Computed values

PET-OMat-S+D3(BJ) (machine-learned potential) run on CuTe2Cl (P21/c), sheet, 2 layers finished: cleavage energy = 0.47 J/m2
MACE-MPA-0 (machine-learned potential) run on HfSiO4 (Fmmm) finished: energy of formation = -3.15 eV/atom; vs experimental value: HfSiO4 (hafnon (zircon structure), I41/amd): formation enthalpy -2050.6 kJ/mol (298 K, drop solution calorimetry)
PET-MAD-S 1.6 (machine-learned potential) run on In2Ga4Sb3As3 (P3m1), neutral Ga_i, 36-atom host supercell, chemical potentials taken from the elemental phases finished: defect formation energy = 1.52 eV
GFN1-xTB (tight binding) run on ordered W0.5Mo0.5S0.5Se1.5 (P3m1) finished: calculated widest gap near the Fermi level = 0.702 eV, calculated gap between filled and empty levels = 0.702 eV
PBE+D3(BJ) run on MnFeSeTe (Pmm2), sheet, 2 layers finished: cleavage energy = 0.64 J/m2
DFT (r2SCAN) run on GaZnInO4 (R3m) finished: lattice constant a = 3.311 Å, lattice constant c = 25.76 Å
PBE+D3 run on Mg2SnSiN4 (I-4), (100) surface, 9.4 Å film finished: calculated smallest direct gap = 0.196 eV
DFT (PBE) run on (001)-oriented Nb2MnSi6 surface (C222), 19.6 Å thick film finished: surface energy = 1.94 J/m2